Simulation summary

- Pt$_{3}$RhNi$_{2}$ [Cmmm, no. 65]: DFT-r2SCAN closest Ni–Pt contact distance 2.61 Å, closest Ni–Rh contact distance 2.71 Å
- Sn$_{5}$Ag$_{4}$Ba$_{2}$ [Immm, no. 71]: DFT-r2SCAN closest Ag–Sn contact distance 2.83 Å, closest Ba–Ag contact distance 3.51 Å